Calculated properties

## ordered Sn0.3Si0.7 [#119]
PET-OMAD-S (machine-learned potential) results
mean atomic volume: 24 Å^3/atom